Calculated properties

[r2SCAN+rVV10] amorphous Ge13Se62Te25 (remark: a learned potential made the glass; this method failed its lab check; its conductivities tend to be low): Allen-Feldman thermal conductivity at 300 K = 0.131 W m-1 K-1, thermal diffusivity (300 K) = 0.106 mm²/s
[r2SCAN+rVV10] a-Si0.44C0.26O0.06H0.24 (density 2.116 g/cm³) (remark: a learned potential made the glass; this method failed its lab check; its conductivities tend to be low): Allen-Feldman thermal conductivity at 300 K = 0.625 W m-1 K-1, thermal diffusivity (300 K) = 0.357 mm²/s
[r2SCAN+rVV10] a-Ge0.23Te0.77 (remark: a learned potential made the glass; this method failed its lab check; its conductivities tend to be low): Allen-Feldman thermal conductivity at 300 K = 0.125 W m-1 K-1, thermal diffusivity (300 K) = 0.109 mm²/s
[r2SCAN+rVV10] a-In0.48Sn0.25Ga0.18Al0.09O1.63 (remark: a learned potential made the glass; this method failed its lab check; its conductivities tend to be low): Allen-Feldman thermal conductivity at 300 K = 0.783 W m-1 K-1, thermal diffusivity (300 K) = 0.316 mm²/s
[r2SCAN+rVV10] amorphous Zn57Si30Ge13 oxide (remark: a learned potential made the glass; this method failed its lab check; its conductivities tend to be low): Allen-Feldman thermal conductivity at 300 K = 0.652 W m-1 K-1, thermal diffusivity (300 K) = 0.280 mm²/s
[r2SCAN+rVV10] a-Si0.6Ca0.3Al0.1O1.65 (remark: a learned potential made the glass; this method failed its lab check; its conductivities tend to be low): Allen-Feldman thermal conductivity at 300 K = 0.827 W m-1 K-1, thermal diffusivity (300 K) = 0.423 mm²/s
[r2SCAN+rVV10] amorphous C61H39 at 1.629 g/cm³ (remark: a learned potential made the glass; this method failed its lab check; its conductivities tend to be low): Allen-Feldman thermal conductivity at 300 K = 0.863 W m-1 K-1, thermal diffusivity (300 K) = 0.520 mm²/s
[r2SCAN+rVV10] a-Sn0.7Zn0.3Ox (remark: a learned potential made the glass; this method failed its lab check; its conductivities tend to be low): Allen-Feldman thermal conductivity at 300 K = 0.817 W m-1 K-1, thermal diffusivity (300 K) = 0.323 mm²/s
[r2SCAN+rVV10] amorphous Si71La19Sr10 oxide (remark: a learned potential made the glass; this method failed its lab check; its conductivities tend to be low): Allen-Feldman thermal conductivity at 300 K = 0.681 W m-1 K-1, thermal diffusivity (300 K) = 0.366 mm²/s
[r2SCAN+rVV10] amorphous Sb33Ge32Te35 (remark: a learned potential made the glass; this method failed its lab check; its conductivities tend to be low): Allen-Feldman thermal conductivity at 300 K = 0.159 W m-1 K-1, thermal diffusivity (300 K) = 0.124 mm²/s
[r2SCAN+rVV10] a-Ga0.3Ge0.14As0.06Te0.5 (remark: a learned potential made the glass; this method failed its lab check; its conductivities tend to be low): Allen-Feldman thermal conductivity at 300 K = 0.165 W m-1 K-1, thermal diffusivity (300 K) = 0.128 mm²/s
[r2SCAN+rVV10] amorphous zirconium yttrium oxynitride (Y/(Zr+Y) = 0.36, N/(N+O) = 0.5) (remark: a learned potential made the glass; this method failed its lab check; its conductivities tend to be low): Allen-Feldman thermal conductivity at 300 K = 0.928 W m-1 K-1, thermal diffusivity (300 K) = 0.411 mm²/s
[r2SCAN+rVV10] amorphous Ta64Zr26Al10 oxide (remark: a learned potential made the glass; this method failed its lab check; its conductivities tend to be low): Allen-Feldman thermal conductivity at 300 K = 0.756 W m-1 K-1, thermal diffusivity (300 K) = 0.326 mm²/s
[r2SCAN+rVV10] amorphous silicon-nitrogen-hydrogen (42 at.% Si, 35 at.% N and 23 at.% H, density 2.465 g/cm³) (remark: a learned potential made the glass; this method failed its lab check; its conductivities tend to be low): Allen-Feldman thermal conductivity at 300 K = 0.900 W m-1 K-1, thermal diffusivity (300 K) = 0.468 mm²/s
[r2SCAN+rVV10] a-Sn-In-Zr-O (cation ratio Sn:In:Zr = 46:27:27) (remark: a learned potential made the glass; this method failed its lab check; its conductivities tend to be low): Allen-Feldman thermal conductivity at 300 K = 0.860 W m-1 K-1, thermal diffusivity (300 K) = 0.350 mm²/s
[r2SCAN+rVV10] a-Ge0.12Si0.21Te0.38Se0.29 (remark: a learned potential made the glass; this method failed its lab check; its conductivities tend to be low): Allen-Feldman thermal conductivity at 300 K = 0.118 W m-1 K-1, thermal diffusivity (300 K) = 0.103 mm²/s
[r2SCAN+rVV10] a-N-Si (45 at.% Si, balance N, density 2.443 g/cm³) (remark: a learned potential made the glass; this method failed its lab check; its conductivities tend to be low): Allen-Feldman thermal conductivity at 300 K = 1.07 W m-1 K-1, thermal diffusivity (300 K) = 0.612 mm²/s
[r2SCAN+rVV10] a-Al0.68Mg0.23Si0.09O1.43 (remark: a learned potential made the glass; this method failed its lab check; its conductivities tend to be low): Allen-Feldman thermal conductivity at 300 K = 1.45 W m-1 K-1, thermal diffusivity (300 K) = 0.589 mm²/s
[r2SCAN+rVV10] a-Zr0.36Ti0.27Hf0.22Y0.15O1.93 (remark: a learned potential made the glass; this method failed its lab check; its conductivities tend to be low): Allen-Feldman thermal conductivity at 300 K = 0.948 W m-1 K-1, thermal diffusivity (300 K) = 0.378 mm²/s
[r2SCAN+rVV10] amorphous Ge15P15Se35Te35 (remark: a learned potential made the glass; this method failed its lab check; its conductivities tend to be low): Allen-Feldman thermal conductivity at 300 K = 0.123 W m-1 K-1, thermal diffusivity (300 K) = 0.100 mm²/s
[r2SCAN+rVV10] a-Ge0.24As0.25Te0.51 (remark: a learned potential made the glass; this method failed its lab check; its conductivities tend to be low): Allen-Feldman thermal conductivity at 300 K = 0.137 W m-1 K-1, thermal diffusivity (300 K) = 0.109 mm²/s
[r2SCAN+rVV10] a-In0.64Ge0.3Sn0.06O1.68 (remark: a learned potential made the glass; this method failed its lab check; its conductivities tend to be low): Allen-Feldman thermal conductivity at 300 K = 0.711 W m-1 K-1, thermal diffusivity (300 K) = 0.294 mm²/s
[r2SCAN+rVV10] a-Ta0.5Ti0.4Bi0.1O2.2 (remark: a learned potential made the glass; this method failed its lab check; its conductivities tend to be low): Allen-Feldman thermal conductivity at 300 K = 0.761 W m-1 K-1, thermal diffusivity (300 K) = 0.323 mm²/s
[r2SCAN+rVV10] amorphous Ge23As7Se39S31 (remark: a learned potential made the glass; this method failed its lab check; its conductivities tend to be low): Allen-Feldman thermal conductivity at 300 K = 0.146 W m-1 K-1, thermal diffusivity (300 K) = 0.113 mm²/s
[r2SCAN+rVV10] amorphous lanthanum lutetium oxynitride (Lu/(La+Lu) = 0.23, N/(N+O) = 0.14) (remark: a learned potential made the glass; this method failed its lab check; its conductivities tend to be low): Allen-Feldman thermal conductivity at 300 K = 0.703 W m-1 K-1, thermal diffusivity (300 K) = 0.344 mm²/s
[r2SCAN+rVV10] a-Ge0.55Si0.45O2 (remark: a learned potential made the glass; the cells have voids; this method failed its lab check; its conductivities tend to be low): Allen-Feldman thermal conductivity at 300 K = 0.637 W m-1 K-1, thermal diffusivity (300 K) = 0.374 mm²/s
[r2SCAN+rVV10] amorphous silicon-boron-nitrogen-hydrogen (36 at.% Si, 21 at.% B, 16 at.% N and 27 at.% H, density 2.011 g/cm³) (remark: a learned potential made the glass; this method failed its lab check; its conductivities tend to be low): Allen-Feldman thermal conductivity at 300 K = 0.626 W m-1 K-1, thermal diffusivity (300 K) = 0.345 mm²/s
[r2SCAN+rVV10] a-La0.79Zr0.21O1.6 (remark: a learned potential made the glass; this method failed its lab check; its conductivities tend to be low): Allen-Feldman thermal conductivity at 300 K = 0.740 W m-1 K-1, thermal diffusivity (300 K) = 0.349 mm²/s
[r2SCAN+rVV10] a-B-N-Si (15 at.% N and 10 at.% Si, balance B, density 2.677 g/cm³) (remark: a learned potential made the glass; this method failed its lab check; its conductivities tend to be low): Allen-Feldman thermal conductivity at 300 K = 1.43 W m-1 K-1, thermal diffusivity (300 K) = 0.555 mm²/s
[r2SCAN+rVV10] a-Al0.8Ge0.2O1.6 (remark: a learned potential made the glass; this method failed its lab check; its conductivities tend to be low): Allen-Feldman thermal conductivity at 300 K = 1.27 W m-1 K-1, thermal diffusivity (300 K) = 0.515 mm²/s
[r2SCAN+rVV10] amorphous Ta90Si10 oxide (remark: a learned potential made the glass; this method failed its lab check; its conductivities tend to be low): Allen-Feldman thermal conductivity at 300 K = 0.661 W m-1 K-1, thermal diffusivity (300 K) = 0.315 mm²/s
[r2SCAN+rVV10] amorphous Ta31Ge30Si24Nb15 oxide (remark: a learned potential made the glass; the cells have voids; this method failed its lab check; its conductivities tend to be low): Allen-Feldman thermal conductivity at 300 K = 0.616 W m-1 K-1, thermal diffusivity (300 K) = 0.323 mm²/s